We ran PBEsol on Co$_{2}$Cr$_{3}$NSi (Fd-3m) and found that its shear modulus is 148 GPa and its elastic modulus (E) is 371 GPa.
We ran r2SCAN on N$_{2}$TiZr (R-3m) and found that its shear modulus is 168 GPa and its elastic modulus (E) is 418 GPa.
When Cu$_{2}$HgSe$_{2}$SiTe$_{2}$ (C2) is calculated with r2SCAN+rVV10, the shear modulus is 24 GPa and the elastic modulus (E) is 64 GPa.
We ran r2SCAN on K$_{2}$Pd (I4/mmm) and found that its shear modulus is 4 GPa and its elastic modulus (E) is 12 GPa.
We ran r2SCAN+rVV10 on In$_{5}$O$_{8}$Zn (F-43m) and found that its shear modulus is 51 GPa and its elastic modulus (E) is 137 GPa.
When PbSnS2 (P21/c) is calculated with r2SCAN+rVV10, the shear modulus is 20 GPa and the elastic modulus (E) is 50 GPa.
When BaEuF$_{4}$ (I4$_{1}$/amd) is calculated with r2SCAN, the shear modulus is 29 GPa and the elastic modulus (E) is 75 GPa.
We ran r2SCAN+rVV10 on Al$_{3}$La$_{3}$LiSe$_{14}$Y$_{3}$ (P3) and found that its shear modulus is 28 GPa and its elastic modulus (E) is 72 GPa.